First-principles data

rev-vdW-DF2 run on amorphous InGaZnO4 with 6.9 OH/nm², band of the O-H stretch of hydrogen-bonded OH bonded to In and Zn (one mode per cell) at the reacting site after the step O-H* + O-AlMe2* → (O)2AlMe* + CH4 (earlier: AlMe3 monomer binds at O-H and loses Me as CH4), 1.2 nm² supercell (remark: such values missed their lab check in r2SCAN+rVV10; one small patch, and a learned potential made the glass; the product may have lower forms) finished: harmonic frequency = 3440 cm^-1
rev-vdW-DF2 run on amorphous SiO2 with 4.1 OH per nm², band of the O-H stretch of hydrogen-bonded OH bonded to Si (one mode per cell) at the reacting site after the step O-H* + O-Si(nPr)Cl2* → (O)2Si(nPr)Cl* + HCl (earlier: Si(nPr)Cl3 binds at O-H and loses Cl as HCl), 1.5 nm² cell (remark: such values missed their lab check in r2SCAN+rVV10; one small patch, and a learned potential made the glass; the product may have lower forms) finished: harmonic frequency = 3497 cm^-1
DFT (PBEsol) run on bare Mo(110) surface, band of the Si-H stretch of SiH bonded to four Mo (one mode per cell) at the reacting site after the step SiH3* → SiH2* + H* (earlier: SiH4 dissociates at its bond to H), 1.1 nm² supercell (remark: such values missed their lab check in r2SCAN+rVV10; the product may have lower forms) finished: harmonic frequency = 2118 cm^-1
r2SCAN+rVV10 run on bare Ir(111), band of the C-C stretch of CH3 bonded to C (mixed with the antisymmetric deformation of CH3 bonded to C; one mode per cell) at the reacting site after the step Pt(MeCp)Me3 → Pt(MeCp)Me2* + Me*, 1.0 nm² cell (remark: such values missed their lab check in r2SCAN+rVV10; other bonds also changed, which the equation doesn't show; the product may have lower forms) finished: harmonic frequency = 1471 cm^-1, harmonic frequency with H replaced by D = 1422 cm^-1